r2SCAN gives the tin oxide SnO (R-3) a net magnetic moment μ of 0.00 Bohr magnetons per atom.

r2SCAN predicts that the (110) facet of cobalt oxide CoO2 (Pnnm) has a WF of 7.15 eV.